Simulation summary

crystal & symmetry & case & method & calculated band gap [eV] & observed \\
\hline
cubic Al$_{4}$As$_{3}$P & P$\bar{4}$3m & - & PBE+D3(BJ) & 1.49 & - \\
MgCdTe2 & P3m1 & -1.5% biaxial strain in the (0001) plane & PBE+SOC & 1.29 & - \\
K2TaNbO6 & P4/mmm & - & GW (G₀W₀@PBE) & 2.69 & KTa0.5Nb0.5O3 (alloy): band gap = 3.6 eV \\
K2CdHgI6 & P4/mmm & at 4.5 GPa & PBE & 0.00 & - \\
Ga2B3N3P2 & Cm & - & PBE0@PBE & 2.55 & - \\
monoclinic CdMg$_{2}$ZnS$_{3}$Se & Cm & +1.2% biaxial strain in the (001) plane & PBE0@PBE & 3.67 & - \\
orthorhombic BeBrCl & Ima2 & - & GW (G₀W₀@PBEsol) & 8.26 & - \\
trigonal MgCd$_{2}$ZnS$_{4}$ & P3m1 & -0.8% uniaxial strain along [11-20] & PBEsol & 1.33 & - \\
thortveitite-type In$_{2}$Ge$_{2}$O$_{7}$ & C2/m & at 1.5 GPa & HSE06@PBE & 3.82 & In2Ge2O7 (C2/m) at ambient pressure: band gap = 4.43 eV \\
orthorhombic SrPbZr$_{2}$O$_{6}$ & Pmm2 & - & HSE06 & 4.69 & - \\
hexagonal NaGaSeTe & P$\bar{6}$m2 & on the lattice of InGaSeTe & HSE06 & 0.00 & - \\
monoclinic Y$_{2}$GeSiO$_{7}$ & Pm & - & TPSS & 4.37 & - \\